Crystal, Symmetry, System, Functional, Remark, Result
InAlO3, R32, -, DFT-LDA, doubtful, directionally averaged hole effective mass (harmonic mean) 1.857 m_e
SbTaS2Se2, P-6m2, -1% [11-20] uniaxial strain, vdW-DF-C09, -, "near-Fermi-level density of states (DOS, window half-width ≈ 0.2 eV) 0.598 states/eV per atom"
InGa3P2Sb2, R3m, -, DFT-LDA, -, ΔHf -0.2 eV per atom
Al2NP, P-4m2, -, DFT (PBE), -, volumetric mass density 2.747 g/cc; ⟨dNN⟩ 2.106 Å; unit-cell edge length a 3.553 Å; cell length c 9.477 Å; mean Al-site bond distance (CN = 4) 2.150 Å
Pb3CdTe4, R-3m, -, DFT (PBE), doubtful: the gap is so narrow that the bands may be inverted, me* 0.13 m_e
RuIrNiSi6, I4mm, -, DFT (PBEsol), doubtful: it includes the strain energy of another functional's geometry, ΔHf -0.4 eV per atom
WMoSi4, Cmme, -, DFT (PBEsol), -, "near-Fermi-level density of states (DOS, window half-width ≈ 0.4 eV) 0.115 states/eV per atom"
Ag6TeSe5, P3m1, -3% biaxial strain in the (0001) plane, MACE-MPA-0 (machine-learned potential), -, strain-induced change in total energy 7.672 meV per atom; mean in-plane stress σ∥ (positive = tensile) -1.533 GPa
CsNiAlF6, Imma, -, PBE+U, -, ΔHf -3.3 eV per atom
Hf3AlC, Pm-3m, -, DFT-LDA, -, Poisson's ratio from the Hill-averaged bulk and shear moduli 0.286; longitudinal sound speed in the polycrystalline material 4.987 km s⁻¹; transverse elastic wave velocity in the polycrystal 2.731 km s⁻¹; Debye temperature from elastic wave velocities 353.6 K
MgMnTe4, P21/c, -, DFT (PBEsol), -, volumetric mass density 6.722 g/cc; ⟨dNN⟩ 2.622 Å; unit-cell edge length a 6.702 Å; length of lattice vector b 6.601 Å; cell length c 6.587 Å; lattice angle β of the conventional cell 91.53 degrees
CoNi2Cu4, Imm2, +2.25% [010] uniaxial strain, EAM (force field), -, strain-induced change in total energy 1.779 meV per atom; uniaxial normal stress (compression negative) 2.183 GPa